DFT results

formula, space group, method, lattice parameter along the a axis [angstrom], c-axis length [angstrom], density [g/cm3], average nearest-neighbor distance ⟨dNN⟩ [angstrom], minimum first-shell coordination distance d_min of Zr [angstrom], distance from Zr to its farthest first-shell neighbor [angstrom]
zirconium tantalum telluride (ZrTaTe₄), "P3̄m1, #164", rev-vdW-DF2, 3.798, 13.48, 7.719, 2.852, 2.884, 2.884